First-principles data

Q: What does AM05 give for Nb-site In in ilmenite-type LN (No. 148) (1 out of 8)?
A: The calculated largest energy gap near the Fermi level is 3.487 eV and the calculated highest occupied to lowest unoccupied eigenvalue gap is 0.109 eV.
Measurements on undoped LiNbO3 (R3c) find an optical gap of 3.85 eV (single crystal, congruent composition, absorption edge at 322 nm).